{"compound": "free-standing ZrO2 slab (parent phase: polar orthorhombic Pca21, orientation: (101), cation layers: 6)", "system": "polar axis c, with 1 × (F⁻ added on the positive face and O replaced by F on the negative face) per 37 Å² cell", "method": "r2SCAN+rVV10", "remark": "not checked against measurements", "(d_1,2 − d_bulk)/d_bulk for cation planes numbered from the +P face [%]": -8.7, "(d_2,3 − d_bulk)/d_bulk for cation planes numbered from the +P face [%]": 1.2, "(d_3,4 − d_bulk)/d_bulk for cation planes numbered from the +P face [%]": -1.3, "(d_4,5 − d_bulk)/d_bulk for cation planes numbered from the +P face [%]": 6.1, "(d_5,6 − d_bulk)/d_bulk for cation planes numbered from the +P face [%]": -10.1}
{"compound": "a free-standing (010) film of 6 cation layers cut from monoclinic (P21/c) HfO2", "system": "with 1 HF taken up on each face per 26 Å² cell", "method": "r2SCAN+rVV10", "remark": "not checked against measurements", "interlayer relaxation between cation layers 1 and 2 relative to the bulk (numbered from the surface, averaged over both faces) [%]": 0.1, "interlayer relaxation between cation layers 2 and 3 relative to the bulk (numbered from the surface, averaged over both faces) [%]": 0.3, "interlayer relaxation between cation layers 3 and 4 relative to the bulk (numbered from the surface, averaged over both faces) [%]": -0.1}
{"compound": "M-phase (P21/c) Hf0.5Zr0.5O2 (001) film with 6 layers of metal ions and vacuum on both sides", "system": "Hf and Zr in alternate planes, at -3% biaxial strain, bare", "method": "r2SCAN+rVV10", "remark": "this method missed its lab check", "cation layer 1–2 spacing change vs. bulk (layer 1 on the higher-E_vac side) [%]": 0.8, "cation layer 2–3 spacing change vs. bulk (layer 1 on the higher-E_vac side) [%]": 0.4, "cation layer 3–4 spacing change vs. bulk (layer 1 on the higher-E_vac side) [%]": 0.2, "cation layer 4–5 spacing change vs. bulk (layer 1 on the higher-E_vac side) [%]": 0.3, "cation layer 5–6 spacing change vs. bulk (layer 1 on the higher-E_vac side) [%]": 0.5}